{"compound": "BaAg2VSeS3", "space_group": "P1", "method": "HSE06", "maximum local spin moment [Bohr magnetons]": 1.086}
{"compound": "KMnSbI6", "space_group": "P312", "system": "neutral Sb-on-I antisite, 27-atom cell", "method": "r²SCAN", "maximum local spin moment [Bohr magnetons]": 4.441}
{"compound": "MnNiF6 (11-20)", "space_group": "R-3", "system": "4.9 Å film", "method": "r²SCAN", "maximum local spin moment [Bohr magnetons]": 3.186}
{"compound": "molybdenum(III) iodide", "space_group": "Pmmn", "system": "iodine-site tellurium (Te_I) (site 2 of 4), 1 in 24", "method": "r²SCAN+rVV10", "remark": "doubtful: the cell may not be fully relaxed", "maximum local spin moment [Bohr magnetons]": 2.267}
{"compound": "manganese(IV) oxide (110)", "space_group": "I4/m", "system": "6.9 Å film", "method": "r²SCAN", "remark": "not the ground state", "maximum local spin moment [Bohr magnetons]": 2.666}
{"compound": "Ca7CuPt2O12", "space_group": "C2", "method": "WC", "maximum local spin moment [Bohr magnetons]": 0.505}
{"compound": "Fe3S8", "space_group": "R-3", "method": "HSE06", "maximum local spin moment [Bohr magnetons]": 0.562}
{"compound": "ferrous niobate (010)", "space_group": "C2/m", "system": "7.5 Å film", "method": "PBEsol", "maximum local spin moment [Bohr magnetons]": 3.443}
{"compound": "U2SbN2", "space_group": "I4/mmm", "method": "HSEsol", "maximum local spin moment [Bohr magnetons]": 1.308}
{"compound": "NdY3S6 (001)", "space_group": "P2_1/m", "system": "10.6 Å film", "method": "HSE06", "maximum local spin moment [Bohr magnetons]": 2.845}
{"compound": "ZnRhF6", "space_group": "R-3", "method": "HSE06", "maximum local spin moment [Bohr magnetons]": 0.693}
{"compound": "H2CuSeO5", "space_group": "P-1", "system": "neutral oxygen vacancy (V_O) (site 5 of 5), 36-atom cell", "method": "PBEsol", "maximum local spin moment [Bohr magnetons]": 0.662}
{"compound": "MgSc2HfO6", "space_group": "R3", "system": "hafnium-site niobium (Nb_Hf), 1 in 4", "method": "PBEsol", "remark": "doubtful: two programs disagree under PBEsol", "maximum local spin moment [Bohr magnetons]": 0.520}
{"compound": "NaNiAsO4", "space_group": "R-3", "method": "LDA", "maximum local spin moment [Bohr magnetons]": 1.537}
{"compound": "Na3ErCl6 (010)", "space_group": "P2_1/c", "system": "3.6 Å film", "method": "HISS", "maximum local spin moment [Bohr magnetons]": 2.972}
{"compound": "EuHBr", "space_group": "P4/nmm", "system": "(100) surface, 10.1 Å film", "method": "TASK", "maximum local spin moment [Bohr magnetons]": 6.639}